First-principles data

Task: estimate the rev-vdW-DF2 result for interstitial N in the subsurface region of the Si-terminated C49 TiSi₂(021) surface (axes a < c < b, the most weakly bound atom of an adsorbed layer of 9.8 N atoms/nm² (8 per cell), with the others left on the surface, most stable site up to 2.37 Å deep) (remark: this method missed its lab check on pure metals; the real surface would probably be partly covered by its own adatoms; the layer reconstructs the surface, and other reconstructions may be lower; a whole plane shifted sideways, so it may depend on the slab's size; reference state: metastable, as a structure with one of the layer's atoms under the surface lies lower).
Answer: E − E(N on surface) -0.19 eV